First-principles data

ZrNi2Ge [P63/mmc]
functional: DFT (r2SCAN)
lattice parameter a: 4.029 Å
cell parameter along the c axis: 8.104 Å
density: 8.198 g/cm^3
average nearest-neighbor distance: 2.490 Å
distance from nickel to the closest atom in its first coordination shell: 2.426 Å
maximum first-shell bond length around nickel: 2.714 Å

CaCuO2 [Cmmm], +1.5% biaxial strain in the (010) plane
functional: DFT (r2SCAN)
V/N: 12.0 Å³/atom

Sc3C2Ge [P63/mmc], -1.5% biaxial strain in the (11-20) plane
functional: DFT (PBEsol)
lattice parameter a: 3.231 Å
cell parameter along the c axis: 19.45 Å
density: 4.306 g/cm^3
average nearest-neighbor distance: 2.353 Å
distance from germanium to the closest atom in its first coordination shell: 2.961 Å
maximum first-shell bond length around germanium: 3.306 Å

Mo2Ag2NiAl3 [P4mm]
functional: DFT (PBEsol)
remark: without LO-TO splitting
highest phonon wavenumber at q = 0 (without LO–TO splitting): 374 cm^-1

Cd4HgSe2Te3 [R3m], +1.2% uniaxial strain along [11-20]
functional: DFT (PBEsol)
strain energy per atom: 0.498 meV atom⁻¹
uniaxial tensile stress (negative in compression): 0.476 GPa

Fe2Ni9Sn [P4/mmm]
functional: DFT (PBEsol)
bulk elastic modulus: 208 GPa

silver thiogallate [P3m1], uniaxial strain ∥ [11-20]: -1.5%
functional: DFT (LDA)
remark: doubtful
hole conductivity effective mass (directional harmonic mean): 0.511 m_0

Pd2PtCo5 [Cmmm]
functional: DFT (PBEsol)
V/N: 12.3 Å³/atom

ordered FrNa0.5Li0.5Se [P-4m2]
functional: r2SCAN+rVV10
calculated band-gap energy: 2.32 eV

Ti10Si6C [P-31m]
functional: PET-OMat-S (machine-learned potential)
G_H: 112.6 GPa
Hill-averaged Young's modulus: 270.0 GPa
C11: 328.6 GPa
C12: 94.60 GPa
C13: 64.62 GPa
C33: 255.2 GPa

RuPt [P4/mmm], +1.12% [001]/[100] shear strain
functional: LDA (VWN)
DOS near E_F (about ±0.2 eV): 1.384 states/eV per atom
average electron speed at the Fermi level: 4.710 10⁵ m/s

Ca2AuO2Cl [R-3m], biaxial ε_∥ = -2%, (0001) plane
functional: DFT (LDA)
effective mass of electrons: 0.47 m_0

BAl4As4Sb [I-4m2]
functional: SCAN
formation enthalpy: -0.24 eV atom⁻¹

ZrNi2P2 [I4/mmm]
functional: MS-PBEl
power reflection coefficient at 589 nm: 52.30 %
index of refraction at 589 nm: 3.110
extinction coefficient κ (λ = 589 nm): 3.031
index of refraction at 193 nm: 2.263
extinction coefficient κ (λ = 193 nm): 2.213

Co5Mn2 [C2/m], on the lattice of Co5Pd2
functional: BEEF-vdW
DOS near E_F (about ±0.2 eV): 1.409 states/eV per atom
degree of spin polarisation around E_F: -36.29 %
largest atomic spin magnetic moment: 3.092 μ_B

SrYAgSe3 [Cmcm], +0.5% biaxial strain in the (100) plane
functional: DFT (r2SCAN)
effective mass of electrons: 0.69 m_0